{"formula": "cristobalite-like GeSe2", "sg": "I-42d", "case": "Li on Ge's site", "xc": "HSE06", "remark": "this charge state isn't settled", "distance from the Li atom to its nearest neighbour, Se (charge -1) [Å]": 2.40, "displacement of the Li atom from the lattice site (charge -1) [Å]": 1.81, "distance from the Li atom to its nearest neighbour, Se (charge -3) [Å]": 2.47, "displacement of the Li atom from the lattice site (charge -3) [Å]": 0.02}
{"formula": "indium gallium oxide (amorphous, 1 In per 5 Ga)", "case": "Ga atom (bonded to 4 O; to 5 O without the defect; 3.02 Å from the defect) at an O vacancy (charge +2; the missing O was bonded to 1 In and 2 Ga; nearest metals Ga at 1.7 Å, Ga at 2.3 Å, In at 2.5 Å, Ga at 3.0 Å and Ga at 3.2 Å)", "xc": "r2SCAN", "remark": "such values missed their lab check; a learned potential made the glass; the sign means little, as η is near 1", "quadrupole coupling C_Q of ⁷¹Ga [MHz]": 14.3, "field-gradient asymmetry η": 1}